Al$_{3}$BN$_{4}$ in #215, +1% equibiaxial strain in (110) by LDA (VWN) → computed band gap 3.2 eV